When BaZrGe2O7 [Imma, orthorhombic] is calculated with DFT (PBEsol), the average volume per atom is 11.7 Å3/atom.

When PbSiC2 [P3m1, trigonal] (biaxially strained by -2% in the (0001) plane) is calculated with PET-OMat-S (machine-learned potential), the average volume per atom is 13.9 Å3/atom.